Simulation summary

compound & space group & theory & effective density of states for holes at room temperature [cm^-3] & E(VB) − E(VB−1) in the spin channel of the valence-band maximum [eV] & energy spacing ΔE between the α- and β-spin valence-band tops [eV] \\
\hline
radium americium tantalum oxide (Ra₂AmTaO₆) & I4/m & DFT (r2SCAN) & 2.6e+20 & 0.00 & 2.40 \\
silver bismuth fluoride (Ag₂BiF₆) & C2/m & DFT (r2SCAN) & 3.7e+20 & 0.34 & 0.30 \\
copper manganite & Imma & r2SCAN+U & 7.8e+19 & 0.09 & 0.38 \\
Tutton salt Tl₂Ni(SO₄)₂·6H₂O & - & r2SCAN+U & 6e+20 & 0.00 & 0.04 \\